Simulation summary

Calculations on Ca9Sn3O2 [P4/mmm] with r2SCAN+rVV10 yield a total magnetic moment per atom of 0.00 μ_B/atom.

With r2SCAN+rVV10, we obtain for InZn3AgS5 [C222_1, #20] a total magnetic moment per atom of 0.00 μ_B/atom.

With DFT (r2SCAN), we obtain for Ba3ZnSb2O9 [P63/mmc] a total magnetic moment per atom of 0.00 μ_B/atom.

Calculations on GaNi2 [P6_3/mmc, #194] with DFT (r2SCAN) yield a total magnetic moment per atom of 0.00 μ_B/atom.

Calculations on Ti15CrS32 [R-3m, #166] with r2SCANh (remark: the magnetic order is undecided) yield a total magnetic moment per atom of 0.07 μ_B/atom.

Calculations on Ni3Ta2Ge [P6_3/mmc, #194] with DFT (r2SCAN) yield a total magnetic moment per atom of 0.50 μ_B/atom.

With r2SCAN-L, we obtain for Zr3N [R-3c, #167] a total magnetic moment per atom of 0.00 μ_B/atom.

Calculations on Ca3Ga2O6 [I4/mmm] with hybrid DFT (HSE06) yield a total magnetic moment per atom of 0.00 μ_B/atom.

With r2SCAN+U+rVV10, we obtain for alpha-TeO2 [P41212] a total magnetic moment per atom of 0.00 μ_B/atom.

With HSE06+D3, we obtain for antifluorite N2H8TeBr6 a total magnetic moment per atom of 0.00 μ_B/atom.

With DFT (r2SCAN), we obtain for IrCeSi2 [Cmcm, #63] a total magnetic moment per atom of 0.00 μ_B/atom.

Calculations on In4HgP4S [R3m, #160] with r2SCAN+rVV10 yield a total magnetic moment per atom of 0.00 μ_B/atom.

Calculations on InZnAc2 [Fm-3m, #225] with DFT (r2SCAN) (remark: the magnetic order is undecided) yield a total magnetic moment per atom of 0.10 μ_B/atom.

With PBE0, we obtain for ordered Ba0.25Sr0.75O [Pm-3m, #221] a total magnetic moment per atom of 0.00 μ_B/atom.

With r2SCAN+rVV10, we obtain for RuB31N32 [Imm2, #44] (remark: the magnetic order is undecided) a total magnetic moment per atom of 0.02 μ_B/atom.

With r2SCAN+rVV10, we obtain for CoSbS [Pbca, #61] a total magnetic moment per atom of 0.00 μ_B/atom.

With DFT (r2SCAN), we obtain for ZnLi2Ge3 [P3m1, #156] a total magnetic moment per atom of 0.00 μ_B/atom.

Calculations on VHfO4 [P2/c, #13] with HSEsol yield a total magnetic moment per atom of 0.00 μ_B/atom.

With r2SCAN+rVV10, we obtain for Nb3SbTe3 [P2_1/m, #11] a total magnetic moment per atom of 0.00 μ_B/atom.

With r2SCAN+rVV10, we obtain for Sn3SbAs2 [P-3m1] a total magnetic moment per atom of 0.00 μ_B/atom.

Calculations on As4Te4 [P2_1/c, #14] with r2SCAN+rVV10 yield a total magnetic moment per atom of 0.00 μ_B/atom.

Calculations on IrNi3Sb8 [P2/m, #10] with DFT (r2SCAN) yield a total magnetic moment per atom of 0.00 μ_B/atom.

With r2SCAN+rVV10, we obtain for TiIn [P4/mmm] a total magnetic moment per atom of 0.00 μ_B/atom.

With DFT (r2SCAN), we obtain for Al4NiNd [Cmcm, #63] (remark: 4f moments left out) a total magnetic moment per atom of 0.00 μ_B/atom.

Calculations on FeBe15O16 [Cm, #8] with DFT (r2SCAN) (remark: the magnetic order is undecided) yield a total magnetic moment per atom of 0.12 μ_B/atom.

With r2SCAN+rVV10, we obtain for TaIrTe4 [Pmn21] a total magnetic moment per atom of 0.00 μ_B/atom.

With r2SCAN+rVV10, we obtain for ThGeS [I4/mmm, #139] a total magnetic moment per atom of 0.00 μ_B/atom.

With r2SCAN+rVV10, we obtain for ordered Sc0.125Ga0.875N [Cm, #8] a total magnetic moment per atom of 0.00 μ_B/atom.

Calculations on TiPb3O6 [C2/m, #12] with r2SCAN+rVV10 yield a total magnetic moment per atom of 0.00 μ_B/atom.

With DFT (r2SCAN), we obtain for pyrochlore Ti2Sm2O7 (remark: 4f moments left out) a total magnetic moment per atom of 0.00 μ_B/atom.

Calculations on Ti2ZrTe [Cmcm, #63] with DFT (r2SCAN) yield a total magnetic moment per atom of 0.00 μ_B/atom.

With r2SCAN+U, we obtain for Li2NiMnP2O8 [P2_1/m, #11] a total magnetic moment per atom of 0.00 μ_B/atom.